Computed values

Al-terminated θ-CuAl2(110) / about 5 Å of melt-quenched TaN / Al-terminated θ-CuAl2(110) junction, mean of 3 small samples, listed from the bottom up, close-packed rows parallel
functional: r2SCAN + Landauer transport
remark: this method missed its lab check on sharp joins of pure metals; a learned potential made the glass; the film has reacted with the leads
resistance-area product: 3.53 fΩ m²

rocksalt MgO with 4 Mg replaced by Sr in a supercell of 16 formula units, one quasi-random cell, stress-free, space group P1, pseudocubic axes a ≤ b ≤ c
functional: PBEsol on r2SCAN+rVV10 geometries
remark: not checked against measurements
average BEC of Mg along a: 2.05 e
average Born effective charge of Mg along the b axis: 2.05 e
mean Born effective charge Z*_cc of Mg: 2.04 e
average BEC of Sr along a: 2.40 e
average Born effective charge of Sr along the b axis: 2.40 e
mean Born effective charge Z*_cc of Sr: 2.57 e

gas-phase ion-pair formation e⁻ + Si(OMe)3(OCH2CF3) → Si(OMe)3⁺ + OCH2CF3⁻ + e⁻
functional: PBE0-D3(BJ)//ωB97X-D3(BJ)
remark: not checked against measurements
E_th (thermochemical, 0 K): 8.96 eV

the gas-phase reaction Se(NMe2) → Se + NMe2
functional: r2SCAN-D4//PBE0-D3(BJ)
remark: not checked against measurements
ΔH_diss(298 K) of the bond: 238.7 kJ/mol

gallium(III) arsenide [F-43m], Zn_Ga at the Ga core of the 90° Shockley partial dislocation, Burgers vector 1/6⟨112⟩, line along ⟨110⟩, glide plane (111), core structure: glide set, with the double-period reconstruction, one defect per 16.0 Å of line
functional: r²SCAN
remark: this method missed its lab check in Si; includes the potential of a charged line, which depends on the cell
dislocation binding energy with the Fermi level at the middle of the band gap, positive if attractive, defect charge -1 in the bulk and +1 at the dislocation core: 0.15 eV
dislocation binding energy of the defect with charge -1, positive if attractive: -0.05 eV

amorphous oxide of In and Zn in the atomic ratio 2:1, O atom (bonded to 3 In and 1 Zn; 2.75 Å from the defect) at an O vacancy holding one H (charge -1; as H on metal; the missing O was bonded to 3 In and 1 Zn; nearest metals Zn at 1.8 Å, In at 1.8 Å, In at 2.2 Å, Zn at 2.9 Å and In at 3.2 Å)
functional: LAK on r2SCAN geometries
remark: such values missed their lab check; a learned potential made the glass; it may ionize in a larger cell; metals trap two of the electrons, and in HSE06 such forms are almost never as stable as charge +1
¹⁷O C_Q: -1.75 MHz

t-HfO₂ (100) slab in vacuum (P42/nmc, 8 cation layers), indexed on a 3.6 × 3.6 × 5.2 Å cell, with 1 HF taken up on each face per 37 Å² cell
functional: r2SCAN on r2SCAN+rVV10 geometries
remark: not checked against measurements
energy of the parent bulk crystal relative to the bulk monoclinic (P21/c) phase: 147.5 meV per cation

amorphous oxide with a metal composition of In:Ga:Zn = 1:1:4, In atom (bonded to 6 O at 2.12 to 2.51 Å), defect-free, quenched sample 2
functional: r2SCAN with semicore states
remark: such values missed their lab check, which had only other elements; a learned potential made the glass
¹¹⁵In NQCC (C_Q): 277 MHz

a free-standing (112) film of 5 cation layers cut from tetragonal (P42/nmc) Hf0.5Zr0.5O2, indexed on a 3.6 × 3.6 × 5.2 Å cell, Hf and Zr in alternate planes, bare
functional: r2SCAN+rVV10
remark: this method missed its lab check; the film left that phase as it relaxed, and what it became depends on the search
Δd_1,2/d_bulk (cation layers counted from the surface, average of both surfaces): -15.6 %
Δd_2,3/d_bulk (cation layers counted from the surface, average of both surfaces): 6.0 %

solid Al(C13H35N3Si3)Cl (C13H35N3Si3 has SMILES C[Si](C)(C)[N-]CCN(CC[N-][Si](C)(C)C)[Si](C)(C)C), molecular crystal, space group P21/c, 4 formula units per primitive cell
functional: rev-vdW-DF2
remark: this method missed its lab check on differences between like compounds; this functional's sublimation energies depend on the pseudopotentials
sublimation energy excluding zero-point and thermal contributions: 134.8 kJ/mol
subl. enthalpy (298 K, ΔE_static − 2RT approximation): 129.9 kJ/mol
negative of the intermolecular contribution to the lattice energy (−U_inter): 143.2 kJ/mol
ΔE_intra (crystal conformation → relaxed gas-phase conformation): -8.3 kJ/mol

CH₃NCH₂* → CH₃NCH* + H* on the Ni/Si-terminated NiSi(010) surface (lattice parameters b < a < c)
functional: harmonic transition-state theory on optB88-vdW//rev-vdW-DF2
remark: the same calculation in rev-vdW-DF2 missed its lab check on barriers
log10 k_f(200 °C) in s⁻¹: 4.8
log10 k_f(300 °C) in s⁻¹: 6.4
log10 k_f(400 °C) in s⁻¹: 7.4
300 °C reverse rate constant per site at unit coverages, log10(k/s⁻¹): 6.7
log10 of the reaction probability per gas-surface collision at 300 °C: 0.0

interstitial H near the interface of amorphous HfO2 on amorphous InGa3Zn2O8, 3.8 Å into the amorphous HfO2 from interface 2, bonded to 1 O at charge +1, bonded to 3 Hf at charge -1
functional: HSE06
remark: one site in one model
total spin moment in charge state -1: 0.00 μB
closest-neighbor bond length of the H atom, to Hf, charge state -1: 2.031 Å
IAO partial charge on H (charge state -1): -0.34 e

gaseous SiF2(OMe), name: difluoro(methoxo)silicon
functional: ωB97X-D3(BJ)
Si–F distance (center to ligand): 1.592 Å
distance between the silicon and oxygen atoms: 1.623 Å
F-Si-F bond angle: 108 °
min ∠F-Si-O: 107 °
maximum bond angle θ(F-Si-O): 110 °

surface reaction COH* → CO* + H* on the Al-terminated γ-TiAl(110) surface
functional: rev-vdW-DF2
O-H bond length in the transition state (breaking bond): 1.32 Å
abs(ν_imag) at the TS, rigid slab: 1422 cm^-1
net Bader charge of the adsorbate at the transition state: -2.27 e
change in forward activation energy on including zero-point energy: -0.19 eV

O-covered Ir(111) (0.25 ML, fcc sites, 2×2), F atom (bonded to W; one of 4 alike) of intact adsorbed WF6, coverage 0.98 per nm²
functional: r2SCAN on r2SCAN+rVV10 geometries
remark: partly dissociated, with a bond stretched by over 18%; a bond of the surface opens
ground-state QTAIM charge of F: -0.58 e
Bader charge on F in the core-hole state, including the charge of the hole: 0.04 e
Bader electron gain ΔN of the adsorbate in response to core ionization (overestimates the transferred charge): 0.58
initial-state ΔBE(F 1s) range across like atoms (max − min): 0.31 eV

intact In–O bond near the amorphous Al₂O₃/amorphous InGaZn₄O₇ interface, 2.0 Å into the amorphous InGaZn4O7 from interface 2, total charge 0, reaction: among the atoms of In-O + HF, a step that breaks In-O, Zn-F, Zn-O, Zn-O, O-H and Al-O and forms In-F, Zn-O, Zn-O, Zn-F, O-Al, Al-O and O-H
functional: r2SCAN+rVV10
remark: one path at one site in one model; not checked against measurements
energy of the final state relative to the initial state: -0.51 eV

ZnO (P63mc) with Sb on 2.78% of the Zn sites (1.2×10²¹ cm⁻³), periodic array of neutral dopants, at the undoped r2SCAN lattice, site symmetry 3m
functional: r²SCAN
remark: not checked against measurements; another form is close in energy, and other methods may prefer it
spin-orbit correction to the Fermi energy measured from the conduction band minimum of the undoped host with rigid bands at the same electron density: 0.001 eV

on Rh(111), the step Rh(CF₃C(O)CC(CF₃)O)(a) → Rh(a) + CF₃C(O)CC(CF₃)O(a)
functional: harmonic transition-state theory on optB88-vdW//rev-vdW-DF2
remark: the same calculation in rev-vdW-DF2 missed its lab check on barriers
log10 k_f(200 °C) in s⁻¹: 8.3
log10 k_f(300 °C) in s⁻¹: 9.2
log10 k_f(400 °C) in s⁻¹: 9.8
300 °C reverse rate constant per site at unit coverages, log10(k/s⁻¹): 11.4

Si(100)-(2×1), with one OH and one H on each dimer, and every OH on the same side of the row, F atom (in C4F5; bonded to C; F-C 1.32 Å; one of 4 alike) of reacted hexafluorobutadiene (split into C4F5 (on Si) and F (on Si)), coverage 0.85 per nm²
functional: r2SCAN on r2SCAN+rVV10 geometries
remark: other products may be lower
ground-state QTAIM charge of F: -0.66 e
Bader charge on F in the core-hole state, including the charge of the hole: 0.07 e
Bader electron gain ΔN of the adsorbate in response to core ionization (overestimates the transferred charge): 0.14
initial-state ΔBE(F 1s) range across like atoms (max − min): 0.09 eV

(2×1)-reconstructed Si₀.₅Ge₀.₅(100) with each dimer atom capped by one H, reaction Ge-H* + SiMe3(NMe2) → Ge-SiMe3* + HNMe2 (SiMe3(NMe2) = (dimethylamino)trimethylsilane), 1.22 nm² cell
functional: HSE06-D3(BJ)//r2SCAN+rVV10
remark: not checked against measurements; one random arrangement of the alloy
reaction energy from the separated reactants to the adsorbed products: -0.67 eV
reaction energy between isolated reactants and isolated products: -0.32 eV
by-product desorption energy: 0.35 eV

reaction Al(CH3CH(CH2)CH3)3(g) + Co(EtCp)2(g) → CoAl(s) + 2 cyclo[C(CHCH3)CHCHCHCH](g) + CH3CH(CH3)CH3(g) + 2 CH3C(CH2)CH3(g) + 3/2 H2(g)
functional: ωB97M-V with measured sublimation enthalpies and rev-vdW-DF2's formation energy of the solid
remark: this method missed its lab check
ΔH_r at 298 K: 1.22 eV

aluminum [Fm-3m], tantalum replacing aluminum at the 60-degree (1/2)⟨110⟩ dislocation, Burgers vector 1/2⟨110⟩, line along ⟨110⟩, glide plane (111), one defect per 8.5 Å of line
functional: PBEsol
remark: the same calculation in r2SCAN missed its lab check; only the best place tried, as it's hardly bound or is repelled
E_b to the dislocation, positive if attractive: -0.01 eV

Zn-for-Ti substitution in amorphous Ti₄₂C₁₇N₄₁, mean over sites
functional: r²SCAN
remark: a learned potential made the glass
net atomic charge of Zn from Bader analysis: 1.02 e
volume assigned to zinc by Bader partitioning of the charge density: 10.2 Å^3
μ(Zn): 0.0 μB
nearest-neighbour distance from Zn: 1.98 Å

gas-phase reaction ZrBr → Zr + Br
functional: a collision-limit estimate on CCSD(T)//PBE0-D3(BJ)
remark: not checked against measurements; spin-orbit coupling is treated only roughly; a ground state's spin is unsure
log10 of an upper bound on the high-pressure rate constant in s⁻¹ at 200 °C: -26.8
log10 of an upper bound on the high-pressure rate constant in s⁻¹ at 300 °C: -19.6
log10 of an upper bound on the high-pressure rate constant in s⁻¹ at 400 °C: -14.6

zinc-blende ZnS(110), with one H2S for each top Zn, a third of them split into SH and H, surface S atom (bonded to H and Zn, and to Hf of the adsorbate; 0.3 Å below the adsorbate-free surface's top heavy atom; one of 2 alike) beside the adsorbed product of the step S-H* + HfCl4 → S-HfCl3* + HCl, coverage 0.82 per nm²
functional: PBEsol ΔSCF on r2SCAN+rVV10 geometries
remark: its lab check passed, but had no case like this; the surface is metastable, as it has a lower form; the product may have lower forms
S 2p3/2 core-electron binding energy (CEBE) from the adsorbate-free substrate's vacuum level on a scale anchored to one measured line: 167.17 eV
binding energy offset of the sulfur 2p3/2 photoemission peak from the substrate's own peak: 0.70 eV

the gas-phase silylation Rh(CH2CHCH2)(CO)2 + Si2H6 → Rh(SiH3)(CO)2 + SiH3CH2CHCH2
functional: PBE0-D3(BJ)//ωB97X-D3(BJ)
remark: not checked against measurements
ΔH_rxn at 298 K: 63.7 kJ/mol

loss of OH⁺ from gaseous Ge(OH)₃⁺ to leave neutral Ge(OH)₂
functional: ωB97M-V//ωB97X-D3(BJ)
remark: not checked against measurements
dissociation energy at 0 K: 7.28 eV

amorphous Si₃N₄ with NH₂ and NH surface densities of 4.3 and 4.3 nm⁻², respectively, surface Si atom (bonded to 4 N, and to N of the adsorbate; 1.7 Å below the adsorbate-free surface's top heavy atom) beside intact adsorbed NH3, coverage 0.86 per nm²
functional: PBEsol ΔSCF on r2SCAN+rVV10 geometries
remark: its lab check passed, but had no case like this; one small patch, and a learned potential made the glass; the surface is metastable, as it has a lower form
Si 2p3/2 core-electron binding energy (CEBE) from the adsorbate-free substrate's vacuum level on a scale anchored to one measured line: 105.37 eV
binding energy offset of the silicon 2p3/2 photoemission peak from the substrate's own peak: 0.27 eV

EI fragmentation Hf(NCO)₃ + e⁻ → [NCO]⁺ + Hf(NCO)₂ + 2e⁻ (gas phase)
functional: r2SCAN-D4//ωB97X-D3(BJ)
remark: not checked against measurements
E_th (thermochemical, 0 K): 17.22 eV

elementary step CHNC* + * → HCN* + C* on Mo(111)
functional: rev-vdW-DF2
C-N bond length in the transition state (breaking bond): 1.86 Å
abs(ν_imag) at the TS, rigid slab: 473 cm^-1
net Bader charge of the adsorbate at the transition state: -1.90 e
change in forward activation energy on including zero-point energy: -0.06 eV

trimolybdenum silicide [Pm-3n]
functional: RPBE on rescaled r2SCAN geometries
remark: not checked against measurements
bulk Sharvin conductance per unit area in the [1-10] direction at room temperature: 0.764 ×10¹⁵ S/m²

an adlayer of CHC on Si-terminated ZrSi2(021) (axes c < a < b), 0.92 nm² cell
functional: RPBE//rev-vdW-DF2
remark: not checked against measurements; the surface itself rearranges
average formation energy per adsorbate with respect to CH₄ and H₂ gases, 9.8 adsorbates/nm²: 3.87 eV
average formation energy per adsorbate with respect to CH₄ and H₂ gases, 12.0 adsorbates/nm²: 4.13 eV